Simulation summary

HSE06 gives LiI (P6_3/mmc) a theoretical min. direct gap of 4.808 eV. In experiments on LiI (Fm-3m), the band gap is 5.9 eV.
rVV10 gives SrBi2O4 (C2/m) a theoretical VBM–CBM gap of 2.30 eV.
optB88-vdW predicts that CaMnTe2O8 (C2/m) has a highest spin moment of any atom of 2.629 μ_B.
GW (G₀W₀@r2SCAN) gives Mg2CdO3 (P-3m1) (at 4 GPa) a theoretical min. direct gap of 4.340 eV.
rVV10 gives Ga2Se2Te (R3m) (remark: without LO-TO splitting) a highest optical phonon frequency at Γ of 211 cm^-1.
r2SCAN gives Cu2HgGeTeS2Se (Cm) a max. Γ phonon freq. (computed cell) of 325.2 cm^-1 and an enthalpy of mixing ΔH_mix from the Cm end members Cu2HgGeS3Se and Cu2HgGeTe3Se of 25.10 meV per atom.
LDA predicts that ScRhIr2 (P4/mmm) has an E_f of -0.63 eV atom⁻¹.
r2SCAN gives InGa4PAs4 (R3m) (at 2 GPa) (remark: without LO-TO splitting) a highest optical phonon frequency at Γ of 372 cm^-1.
vdW-DF-cx gives Sn3Pb5 (P-43m) an E_f of 0.26 eV atom⁻¹.
HSE06 gives BaSr2Bi2 (P-3m1) (on the lattice of BaSr2Sb2) (remark: doubtful: two programs disagree under PBEsol) an avg. NN distance rNN of 3.376 Å.
PET-OMat-S (machine-learned potential) predicts that Ni5GeSi (P4/mmm) has a C44 of 107.4 GPa, a polycrystalline Poisson's ratio ν (Hill average) of 0.315, a polycrystalline longitudinal sound velocity of 6.024 km/s, a transverse sound velocity vt of the polycrystalline aggregate of 3.129 km/s and a Debye temperature from elastic wave velocities of 458.0 K.
r2SCAN predicts that SnHf2SiO8 (Cmmm) has an average volume per atom of 11.1 Å^3/atom.